First-principles data

| Formula | Space group | Theory | Absorption of a small sphere in water (400 to 700 nm) [μm²/μm³] | Absorption of a small sphere in water (700 to 1350 nm) [μm²/μm³] |
|---|---|---|---|---|
| orthorhombic AlAg₈Mg₂ | Immm | r2SCAN | 23 | 1.5 |
| trigonal IrPt₂Te₆ | P3̄1m | r²SCAN+rVV10 | 13 | 4.4 |
| hexagonal AuAgMg₆ | P6̄m2 | r2SCAN | 12 | 2.2 |
| tetragonal RuNiYB₂ | I4̄m2 | r2SCAN | 16 | 6.9 |
| tetragonal ZnRhY₂ | P4/mmm | r2SCAN | 23 | 7.1 |
| trigonal Cu₃Pt₂Sc₄ | P3̄m1 | r2SCAN | 25 | 4.9 |
| hexagonal Zn₂Pd₃Ca | P6/mmm | r2SCAN | 22 | 4.0 |
| monoclinic InAu₃Mg | Cm | r2SCAN | 13 | 2.7 |
| orthorhombic Pt₂ScY | Amm2 | r2SCAN | 16 | 8.0 |
| orthorhombic Ni₃Ta | Pmmn | r2SCAN | 8.8 | 3.6 |
| tetragonal AlAu₄Ba₂Si₃ | P4̄m2 | r2SCAN | 20 | 7.5 |
| orthorhombic WTi₂Ge₆ | C222 | r2SCAN | 8.6 | 3.7 |
| rhombohedral GaCuNiCa | R3m | r2SCAN | 28 | 5.4 |
| cubic Mg₂LaSr | Fm3̄m | r2SCAN | 32 | 7.0 |
| orthorhombic CoFe | Imma | r2SCAN | 14 | 6.5 |
| orthorhombic Al₂Cu₃Pt₃ | Pmmm | r2SCAN | 18 | 4.2 |
| orthorhombic Ag₁₀LaBa | Pmmm | r2SCAN | 43 | 4.8 |
| L21 VMn₂Si | - | r2SCAN | 5.5 | 1.8 |
| orthorhombic Cu₄CaSr₂O₈ | Cmmm | r2SCAN | 34 | 15 |
| trigonal Al₃Ru₄Sc₂ | P3̄m1 | r2SCAN | 13 | 3.5 |
| Sr2Pd2Au15 | R-3m | r2SCAN | 24 | 5.6 |
| orthorhombic Co₃YSi₂ | Imma | r2SCAN | 17 | 5.2 |
| Ba2Mg3In | R-3m | r2SCAN | 26 | 6.2 |
| hexagonal Pd₉Sc₅Si₇ | P6̄ | r2SCAN | 16 | 3.9 |
| orthorhombic GaPtCu₂ | Pmmn | r2SCAN | 23 | 3.8 |
| monoclinic IrTe₅ | C2/m | r²SCAN+rVV10 | 18 | 4.2 |
| orthorhombic Zn₂Rh₃Si | Cmmm | r2SCAN | 15 | 6.7 |
| tetragonal BiCu₂Pd₅Sr₂ | P4/mbm | r2SCAN | 15 | 4.3 |
| orthorhombic CoMgSc | Cmcm | r2SCAN | 17 | 4.7 |
| triclinic ZnAu₃Ag | P1̄ | r2SCAN | 30 | 1.2 |
| rhombohedral Ni₃Mg₂P | R3̄m | r2SCAN | 19 | 4.6 |
| rhombohedral InMg | R3̄m | r2SCAN | 7.0 | 2.0 |